{"compound": "FeSbSe", "space_group": "P21/c", "method": "r2SCAN+rVV10", "mass density [g/cm^3]": 7.99, "energy relative to the most stable decomposition products [meV per atom]": 81, "E_coh [eV/atom]": 3.65, "experiment": "density 7.65 g/cm³ (arsenopyrite type, 298 K, X-ray density)"}
{"compound": "VMo3O6", "space_group": "R3", "method": "r2SCAN+U+rVV10", "mass density [g/cm^3]": 6.30, "energy relative to the most stable decomposition products [meV per atom]": 9}
{"compound": "CeNi2Si2", "space_group": "I4/mmm", "method": "PBE", "mass density [g/cm^3]": 6.70, "energy relative to the most stable decomposition products [meV per atom]": 18, "E_coh [eV/atom]": 5.41, "density of states at the Fermi energy [per eV per atom]": 1.21}
{"compound": "RbTc2O3F3", "space_group": "Fdd2", "method": "r2SCAN+rVV10", "mass density [g/cm^3]": 4.64, "energy relative to the most stable decomposition products [meV per atom]": 183, "E_coh [eV/atom]": 4.95}
{"compound": "CsV4Sb12", "space_group": "Im-3", "method": "r2SCAN", "mass density [g/cm^3]": 6.48, "energy relative to the most stable decomposition products [meV per atom]": 98, "E_coh [eV/atom]": 3.06, "density of states at the Fermi energy [per eV per atom]": 0.81}
{"compound": "antifluorite Li2Se", "method": "r2SCAN", "mass density [g/cm^3]": 2.88, "energy relative to the most stable decomposition products [meV per atom]": -338, "E_coh [eV/atom]": 3.32, "experiment": "density 2.83 g/cm³ (fluorite, X-ray), cohesive energy 224 kcal/mol (298 K)"}
{"compound": "Li2Mn3F12", "space_group": "Cmm2", "method": "r2SCAN+U", "mass density [g/cm^3]": 3.47, "energy relative to the most stable decomposition products [meV per atom]": 47}
{"compound": "NaBaBi", "space_group": "Pnma", "method": "r2SCAN+rVV10", "mass density [g/cm^3]": 5.66, "energy relative to the most stable decomposition products [meV per atom]": -75, "E_coh [eV/atom]": 2.93}
{"compound": "VBeSi", "space_group": "P6_3/mmc", "method": "r2SCAN", "mass density [g/cm^3]": 4.31, "energy relative to the most stable decomposition products [meV per atom]": 223, "E_coh [eV/atom]": 4.62, "density of states at the Fermi energy [per eV per atom]": 0.53}
{"compound": "Rb3As7", "space_group": "R3m", "method": "r2SCAN+rVV10", "mass density [g/cm^3]": 3.56, "energy relative to the most stable decomposition products [meV per atom]": 100, "E_coh [eV/atom]": 2.75}
{"compound": "CaB2O4", "space_group": "Pbcn", "method": "r2SCAN", "mass density [g/cm^3]": 2.71, "energy relative to the most stable decomposition products [meV per atom]": 22, "E_coh [eV/atom]": 6.60, "experiment": "density 2.7 g/cm³ (orthorhombic)"}
{"compound": "V5MoSi2", "space_group": "P-4m2", "method": "PBE", "mass density [g/cm^3]": 6.36, "energy relative to the most stable decomposition products [meV per atom]": -3, "E_coh [eV/atom]": 5.77, "density of states at the Fermi energy [per eV per atom]": 1.42}
{"compound": "V4AsCl5", "space_group": "C2/m", "method": "r2SCAN", "mass density [g/cm^3]": 3.68, "energy relative to the most stable decomposition products [meV per atom]": 149, "E_coh [eV/atom]": 4.10}
{"compound": "1T-CrTe2", "space_group": "P-3m1", "method": "PBE", "mass density [g/cm^3]": 6.46, "energy relative to the most stable decomposition products [meV per atom]": -10, "E_coh [eV/atom]": 3.17, "density of states at the Fermi energy [per eV per atom]": 0.51}
{"compound": "Tl3YI6", "space_group": "R3", "method": "r2SCAN+rVV10", "mass density [g/cm^3]": 5.42, "energy relative to the most stable decomposition products [meV per atom]": 52, "E_coh [eV/atom]": 3.06}
{"compound": "RhTaO4", "space_group": "I4_1md", "method": "r2SCAN", "mass density [g/cm^3]": 8.58, "E_coh [eV/atom]": 6.31}
{"compound": "NaCaMo2O6", "space_group": "Pmc21", "method": "r2SCAN", "mass density [g/cm^3]": 5.06, "energy relative to the most stable decomposition products [meV per atom]": 26, "E_coh [eV/atom]": 5.56, "density of states at the Fermi energy [per eV per atom]": 0.19}
{"compound": "Na6OsO6", "space_group": "R-3", "method": "r2SCAN", "mass density [g/cm^3]": 4.26, "energy relative to the most stable decomposition products [meV per atom]": 0, "E_coh [eV/atom]": 3.99}
{"compound": "RbCuHgF6", "space_group": "Cccm", "method": "r2SCAN", "mass density [g/cm^3]": 5.31, "energy relative to the most stable decomposition products [meV per atom]": 51, "E_coh [eV/atom]": 3.12}
{"compound": "TlRhF6", "space_group": "R-3", "method": "r2SCAN", "mass density [g/cm^3]": 6.47, "energy relative to the most stable decomposition products [meV per atom]": 17, "E_coh [eV/atom]": 3.49}
{"compound": "Cs2CuFeO4", "space_group": "I-4", "method": "r2SCAN+U", "mass density [g/cm^3]": 5.16, "energy relative to the most stable decomposition products [meV per atom]": 134, "density of states at the Fermi energy [per eV per atom]": 0.29}
{"compound": "BaMgSiS4", "space_group": "Ama2", "method": "r2SCAN+rVV10", "mass density [g/cm^3]": 2.98, "energy relative to the most stable decomposition products [meV per atom]": 23, "E_coh [eV/atom]": 4.63}
{"compound": "K2NaTiF6", "space_group": "Immm", "method": "r2SCAN+U", "mass density [g/cm^3]": 2.99, "energy relative to the most stable decomposition products [meV per atom]": -36}
{"compound": "Lu2Co7Pd5", "space_group": "I4/mmm", "method": "r2SCAN", "mass density [g/cm^3]": 11.00, "E_coh [eV/atom]": 4.87, "density of states at the Fermi energy [per eV per atom]": 0.574}